Simulation summary

A Si dopant on a Zr site complexed with a Sr dopant on a Zr site in monoclinic O2Zr (P2_1/c) (charge -1, spin 1/2, about C1 symmetry, nucleus: Zr with 7 O at 2.07 to 2.28 Å, 2.17 Å from the atom with the most spin) was studied in PBEsol on HSE06 geometries (remark: this charge is never the stable one; the sign means little, as η is near 1), where its ⁹¹Zr nuclear quadrupole coupling constant (NQCC) equals 10.1 MHz.
C on O's site next to C on O's site in HfZrO4 (Pc) (polar orthorhombic phase, Hf and Zr in alternate (001) planes, charge -1, spin 1/2, on the O site with 2 Hf and 2 Zr at a mean 2.19 Å and the O site with 2 Hf and 2 Zr at a mean 2.19 Å, about C1 symmetry, nucleus: Zr with 6 O at 2.04 to 2.76 Å and 2 C at 2.17 to 2.21 Å, 2.21 Å from the atom with the most spin) was studied in hybrid DFT (HSE06) (remark: not checked against measurements; this charge is never the stable one), where its ⁹¹Zr nuclear quadrupole coupling constant (NQCC) equals 73.8 MHz and its quadrupolar asymmetry parameter ηQ equals 0.17.